Computed values

At the r²SCAN+rVV10 level, an inhibitor layer of aniline (bound by aniline + OH* → C6H6N* + H2O) on hydroxylated m-ZrO$_{2}$(-111) with 4.5 bridging OH/nm² (1.33 nm² supercell, coverage of 0.8 molecules/nm²) shows a mean N-Zr bond length to the surface of 2.17 Å, a mean C-Zr bond length to the surface of 2.82 Å, an average Bader partial charge of the largest surface-bound fragment of a molecule of -0.63 e and a change in surface dipole moment per simulation cell from the uninhibited surface (positive when its positive end faces outward) of 0.01 e Å.